First-principles data

Within DFT-PBEsol, orthorhombic Al1 Co6 Fe5 (Immm) is found to have a wavenumber of the lowest-lying optical phonon at the Brillouin zone centre (negative if imaginary) of 132.7 cm^-1.
monoclinic Ag1 Cs1 S3 (C2/c) was studied in hybrid DFT (HSE06), where its mean atomic volume equals 30.8 Å^3/atom.
Within SevenNet-l3i5 (machine-learned potential), monoclinic Cu1 P3 Si2 (Cm) is found to have a B_0 of 88 GPa.
Within DFT (r2SCAN), Zr-site Hf (site 2 of 2) in triclinic Lu4 O12 Zr3 (P-1) (1 in 6) is found to have a lattice parameter a of 6.261 Å, a cell parameter along the b axis of 6.283 Å, a cell parameter along the c axis of 6.435 Å, a mean dopant-site bond length (CN = 6) of 2.106 Å and a volumetric strain based on volume per atom of -0.155 %.
Se-site Cl in hexagonal S1 Sc2 Se1 (P6_3/mmc) (1 in 8) was studied in MS-B86bl, where its density of states within about 0.4 eV of the Fermi energy equals 0.413 states/eV per atom.
Within DFT (r2SCAN), the (110) surface of TiRuRhZn (F-43m) (8.5 Å film) is found to have a density of states within about 0.2 eV of the Fermi energy of 0.557 states/eV per atom.
A neutral As-site vacancy in rhombohedral As1 Co3 O8 (R-3m) (48-atom cell) was studied in hybrid DFT (HSE06), where its net spin magnetisation per cell equals 13 μB and its maximum local spin moment equals 0.963 μB.
Within PET-OMat-S (machine-learned potential), Cu-site Mn (site 1 of 4) in monoclinic Cu8 In1 Mg3 (Cm) (1 in 24) is found to have a substitutional energy of 0.51 eV.